PBEsol+U predicts that Re on the Zn site (Re_{Zn}) in sphalerite (ZnS) (25% Re doping) (remark: doubtful: the moment doesn't fit the electron count, so bands are partly filled on this k-mesh) has a net spin magnetisation per cell of 0.760 μ_B and a maximum spin magnetic moment on a single atom of 0.340 μ_B.

B3PW91 predicts that Ta on the Cu site (Ta_{Cu}) in ilmenite-type CuVO3 (R-3) (sublattice concentration 1/8) has a net spin magnetisation per cell of 4 μ_B and a maximum spin magnetic moment on a single atom of 1.038 μ_B.

r2SCAN+rVV10 predicts that Ta on the Ca site (Ta_{Ca}) in orthorhombic CaZrO3 (sublattice concentration 1/8) has a net spin magnetisation per cell of 1 μ_B and a maximum spin magnetic moment on a single atom of 0.361 μ_B.

SCAN+rVV10 gives Rh substituting for Fe in ε-FeSi (P213) (1 in 32) (remark: doubtful: the moment doesn't fit the electron count, so bands are partly filled on this k-mesh) a net spin magnetisation per cell of 31.76 μ_B and a maximum spin magnetic moment on a single atom of 1.775 μ_B.

r2SCAN+D3(BJ) gives N substituting for O (site 2 of 7) in BaCdP2O7 (P-1) (1 in 28) a net spin magnetisation per cell of 1 μ_B and a maximum spin magnetic moment on a single atom of 0.557 μ_B.

r2SCAN+rVV10 predicts that Ge on the Al site (Ge_{Al}) in AlVO4 (F-43m) (sublattice concentration 1/8) has a net spin magnetisation per cell of 1 μ_B and a maximum spin magnetic moment on a single atom of 0.198 μ_B.

PBEsol+U gives Gd on the Sr site (Gd_{Sr}) in SrSiO3 (Pm-3m) (sublattice concentration 1/8) (remark: doubtful) a net spin magnetisation per cell of 6.654 μ_B and a maximum spin magnetic moment on a single atom of 6.849 μ_B.

GAM gives In on the Si site (In_{Si}) in V2Si2O7 (C2/m) (sublattice concentration 1/6) a net spin magnetisation per cell of 11 μ_B and a maximum spin magnetic moment on a single atom of 1.935 μ_B.

DFT (PBEsol) predicts that Sb on the Ge site (Sb_{Ge}) in Cs3GeF7 (P4/mbm) (sublattice concentration 1/4) has a net spin magnetisation per cell of 1 μ_B and a maximum spin magnetic moment on a single atom of 0.211 μ_B.

MGGAC gives Zn on the Si site (Zn_{Si}) in tetragonal SiS2 (sublattice concentration 1/8) a net spin magnetisation per cell of 2 μ_B and a maximum spin magnetic moment on a single atom of 0.227 μ_B.

r2SCAN+D3(BJ)-ATM predicts that Hf on the Ta site (Hf_{Ta}) in K2TaNbO6 (Cm) (sublattice concentration 1/4) (remark: doubtful: the moment doesn't fit the electron count, so bands are partly filled on this k-mesh) has a net spin magnetisation per cell of 0.554 μ_B and a maximum spin magnetic moment on a single atom of 0.042 μ_B.

r2SCAN meta-GGA predicts that a neutral missing Ga atom (v_{Ga}) (site 4 of 4) in In2Ga2P3As (P1) (supercell size: 32 atoms) (remark: doubtful) has a net spin magnetisation per cell of 1.035 μ_B.

HLE17 gives Re on the Cd site (Re_{Cd}) in CdSe (Fm-3m) (sublattice concentration 1/16) (remark: doubtful: the moment doesn't fit the electron count, so bands are partly filled on this k-mesh) a net spin magnetisation per cell of 2.442 μ_B and a maximum spin magnetic moment on a single atom of 2.076 μ_B.

DFT (PBEsol) predicts that Ni on the Li site (Ni_{Li}) in a sheet of LiH2N (12.5% Ni doping) has a net spin magnetisation per cell of 1 μ_B and a maximum spin magnetic moment on a single atom of 0.785 μ_B.

SCAN+rVV10 predicts that a neutral missing Ge atom (v_{Ge}) (site 2 of 2) in Co2GeSi (R3) (supercell size: 32 atoms) has a net spin magnetisation per cell of 8 μ_B and a maximum spin magnetic moment on a single atom of 0.825 μ_B.

DFT-LDA gives Pd on the Ge site (Pd_{Ge}) in Mg2GeO4 (Fd-3m) (sublattice concentration 1/8) a net spin magnetisation per cell of 1.999 μ_B and a maximum spin magnetic moment on a single atom of 0.967 μ_B.

DFT (PBEsol) predicts that Se on the Ti site (Se_{Ti}) in ilmenite-type NiTiO3 (sublattice concentration 1/8) (remark: not the ground state) has a net spin magnetisation per cell of 16 μ_B and a maximum spin magnetic moment on a single atom of 1.525 μ_B.

DFT (PBEsol) gives K on the Mo site (K_{Mo}) in scheelite-type CaMoO4 (sublattice concentration 1/8) a net spin magnetisation per cell of 3 μ_B and a maximum spin magnetic moment on a single atom of 0.356 μ_B.

mTASK gives Ga on the Sn site (Ga_{Sn}) in dolomite-type BaB2SnO6 (sublattice concentration 1/4) a net spin magnetisation per cell of 1 μ_B and a maximum spin magnetic moment on a single atom of 0.094 μ_B.

LAK predicts that Re on the Mn site (Re_{Mn}) in K2MnH6 (Fm-3m) (sublattice concentration 1/4) has a net spin magnetisation per cell of 10 μ_B and a maximum spin magnetic moment on a single atom of 3.194 μ_B.

HSEsol gives P on the O site (P_{O}) (next to 2 Zr) in K2NiF4-type Ba2ZrO4 (sublattice concentration 1/20) a net spin magnetisation per cell of 1 μ_B and a maximum spin magnetic moment on a single atom of 0.473 μ_B.

DFT (PBEsol) predicts that a neutral Mo interstitial in K2MoO2S2 (C2/c) (28-atom cell) has a net spin magnetisation per cell of 2 μ_B and a maximum spin magnetic moment on a single atom of 1.269 μ_B.

WC predicts that a neutral Hf vacancy in CuBiHfS4 (Imma) (28-atom cell) has a net spin magnetisation per cell of 0.007 μ_B and a maximum spin magnetic moment on a single atom of 0.001 μ_B.

TASK gives Cd on the Al site (Cd_{Al}) in InAlTe3 (Cc) (sublattice concentration 1/6) a net spin magnetisation per cell of 1 μ_B and a maximum spin magnetic moment on a single atom of 0.255 μ_B.

TASK predicts that Sb on the Mo site (Sb_{Mo}) in La2MoO5 (I4/m) (sublattice concentration 1/4) (remark: doubtful: the moment doesn't fit the electron count, so bands are partly filled on this k-mesh) has a net spin magnetisation per cell of 1.796 μ_B and a maximum spin magnetic moment on a single atom of 0.425 μ_B.

vdW-DF-cx gives a neutral Fe vacancy in LiMgFeO3 (C2) (36-atom cell) (remark: doubtful: the moment doesn't fit the electron count, so bands are partly filled on this k-mesh) a net spin magnetisation per cell of 0.958 μ_B and a maximum spin magnetic moment on a single atom of 3.788 μ_B.

r2SCAN meta-GGA gives H substituting for O in cubic Y2O3 (Ia-3) (1 in 24) a net spin magnetisation per cell of 1 μ_B and a maximum spin magnetic moment on a single atom of 0.057 μ_B.

mBJ predicts that Bi substituting for Zn in ZnGaAlS4 (I-4) (1 in 5) has a net spin magnetisation per cell of 1 μ_B and a maximum spin magnetic moment on a single atom of 0.480 μ_B.

r2SCAN meta-GGA predicts that a neutral missing Ca atom (v_{Ca}) in a sheet of CaMnCl6 (supercell size: 32 atoms) (remark: doubtful: the cell isn't fully relaxed) has a net spin magnetisation per cell of 12 μ_B and a maximum spin magnetic moment on a single atom of 3.004 μ_B.

r2SCAN meta-GGA predicts that O on the Cl site (O_{Cl}) (2-fold site) in MgTl2Cl4 (C2/m) (12.5% O doping) has a net spin magnetisation per cell of 1 μ_B and a maximum spin magnetic moment on a single atom of 0.833 μ_B.

LAK gives neutral Pb on the Te site (Pb_{Te}) in Pb2STe (R-3m) (supercell size: 32 atoms) a net spin magnetisation per cell of 2 μ_B and a maximum spin magnetic moment on a single atom of 0.778 μ_B.

r2SCAN+rVV10 gives Cd on the Sc site (Cd_{Sc}) in ScAlO3 perovskite (sublattice concentration 1/8) a net spin magnetisation per cell of 1 μ_B and a maximum spin magnetic moment on a single atom of 0.165 μ_B.